{"formula": "gas-phase dissociative electron attachment e⁻ + AlMe2Ph → AlMe2 + Ph⁻", "xc": "CCSD(T)//ωB97X-D3(BJ)", "remark": "not checked against measurements", "thermochemical threshold Eth(0 K) [eV]": 2.97}
{"formula": "gas-phase dissociative electron attachment e⁻ + SnMe3(NHtBu) → SnMe2(NHtBu) + CH3⁻", "xc": "PBE0-D3(BJ)//ωB97X-D3(BJ)", "remark": "not checked against measurements", "thermochemical threshold Eth(0 K) [eV]": 2.81}
{"formula": "the gas-phase ion-pair formation e⁻ + SiMe3(OtBu) → SiMe2(OtBu)⁺ + CH3⁻ + e⁻", "xc": "r²SCAN-D4//ωB97X-D3(BJ)", "remark": "not checked against measurements", "thermochemical threshold Eth(0 K) [eV]": 9.58}
{"formula": "gas-phase ion-pair formation e⁻ + TeH(OSiMe3) → TeH⁻ + OSiMe3⁺ (rearranged) + e⁻", "xc": "r²SCAN-D4//ωB97X-D3(BJ)", "remark": "not checked against measurements", "thermochemical threshold Eth(0 K) [eV]": 6.60}
{"formula": "gas-phase ion-pair formation e⁻ + GeH2(OMe2) → GeH2⁻ + Me2O⁺ + e⁻", "xc": "B2GP-PLYP-D3(BJ)//ωB97X-D3(BJ)", "remark": "not checked against measurements", "thermochemical threshold Eth(0 K) [eV]": 9.53}
{"formula": "the gas-phase dissociative electron attachment e⁻ + Se(SiH3)Cl → SeCl⁻ + SiH3", "xc": "ωB97M-V//ωB97X-D3(BJ)", "remark": "not checked against measurements", "thermochemical threshold Eth(0 K) [eV]": 0.60}
{"formula": "dissociative electron ionisation of an isolated IrH(CO) molecule into Ir(CO)⁺, atomic hydrogen and 2 outgoing electrons", "xc": "PBE0-D3(BJ)//ωB97X-D3(BJ)", "remark": "not checked against measurements; includes a large, rough spin-orbit shift", "thermochemical threshold Eth(0 K) [eV]": 11.26}
{"formula": "gas-phase ion-pair formation e⁻ + TeMe(SiH3) → Te(SiH3)⁻ + CH3⁺ + e⁻", "xc": "r²SCAN-D4//ωB97X-D3(BJ)", "remark": "not checked against measurements", "thermochemical threshold Eth(0 K) [eV]": 9.80}
{"formula": "H2O⁺ + NbCl5 + 2e⁻ fragmentation channel of gas-phase NbCl5(OH2) under electron impact", "xc": "PBE0-D3(BJ)//ωB97X-D3(BJ)", "remark": "not checked against measurements", "thermochemical threshold Eth(0 K) [eV]": 13.00}
{"formula": "gas-phase DEA channel PtBr2(CO) + e⁻ → PtBr2⁻ + CO", "xc": "CCSD(T)//ωB97X-D3(BJ)", "remark": "not checked against measurements", "thermochemical threshold Eth(0 K) [eV]": -2.01}
{"formula": "electron-induced heterolytic cleavage AsCl2Br → AsCl2⁺ + Br⁻ in the gas phase", "xc": "ωB97M-V//ωB97X-D3(BJ)", "remark": "not checked against measurements", "thermochemical threshold Eth(0 K) [eV]": 7.86}
{"formula": "electron-induced heterolytic cleavage GeCl3(NiPr2) → GeCl2(NiPr2)⁺ + Cl⁻ in the gas phase", "xc": "PBE0-D3(BJ)//ωB97X-D3(BJ)", "remark": "not checked against measurements", "thermochemical threshold Eth(0 K) [eV]": 7.27}
{"formula": "the gas-phase dissociative electron attachment e⁻ + Fe(C4H6) → Fe⁻ + 1,3-C4H6", "case": "ligand: butadiene", "xc": "PBE0-D3(BJ)//ωB97X-D3(BJ)", "remark": "not checked against measurements", "thermochemical threshold Eth(0 K) [eV]": 0.95}
{"formula": "gas-phase DEA channel Nb(NH2)2 + e⁻ → Nb(NH2)⁻ + NH2", "xc": "B2GP-PLYP-D3(BJ)//ωB97X-D3(BJ)", "remark": "not checked against measurements; spin-contaminated", "thermochemical threshold Eth(0 K) [eV]": 3.56}
{"formula": "the gas-phase dissociative electron attachment e⁻ + SiCl3(OiPr) → SiCl3 + OiPr⁻", "xc": "B2GP-PLYP-D3(BJ)//ωB97X-D3(BJ)", "remark": "not checked against measurements", "thermochemical threshold Eth(0 K) [eV]": 3.36}
{"formula": "gas-phase dissociative electron attachment e⁻ + InMeI2 → InMeI⁻ + I", "xc": "r²SCAN-D4//ωB97X-D3(BJ)", "remark": "not checked against measurements", "thermochemical threshold Eth(0 K) [eV]": 0.66}